{"formula": "IrGe", "sg": "Pnma", "case": "(001) surface", "xc": "DFT (r2SCAN)", "vacuum work function [eV]": 4.67}
{"formula": "Ba2AuSb", "sg": "Fm-3m", "xc": "r2SCAN+rVV10", "formation enthalpy [eV atom⁻¹]": -1.10}
{"formula": "AuPtDy", "sg": "Cmcm", "xc": "DFT (r2SCAN)", "formation enthalpy [eV atom⁻¹]": -1.09}
{"formula": "MgLi2As2", "sg": "Cmc21", "xc": "r2SCAN+rVV10", "B0 [GPa]": 44}
{"formula": "CdY2S4", "sg": "I-4m2", "xc": "r2SCAN+rVV10", "calculated band gap [eV]": 1.07}
{"formula": "B2 FeTi", "lab value": "density 6.5 g/cm³ (298 K, as-cast)", "xc": "DFT (r2SCAN)", "density [g/cm³]": 6.79, "energy relative to competing phases [meV per atom]": -49, "cohesion energy [eV atom⁻¹]": 4.90, "density of states at the Fermi level [per eV per atom]": 0.19}
{"formula": "IrHfPtO6", "sg": "P21/c", "xc": "DFT (r2SCAN)", "formation enthalpy [eV atom⁻¹]": -1.74}
{"formula": "Sb2B3N3TeI", "sg": "R32", "xc": "r2SCAN+rVV10", "magnetic moment per atom [Bohr magnetons per atom]": 0.00}
{"formula": "Mo9Ge", "sg": "P-1", "xc": "DFT (r2SCAN)", "formation enthalpy [eV atom⁻¹]": 0.05}
{"formula": "LiZnIn3Bi4", "sg": "R3m", "case": "(10-11) surface", "xc": "r2SCAN+rVV10", "E_surf [J m⁻²]": 0.54}
{"formula": "VSI", "sg": "Pnma", "xc": "hybrid DFT (HSE06)", "calculated minimum direct band gap [eV]": 1.16}
{"formula": "SiBI7", "sg": "R3", "xc": "diffusion Monte Carlo on cohesion (with LDA's fixed nodes)", "DMC atomization energy per atom [eV atom⁻¹]": 2.52}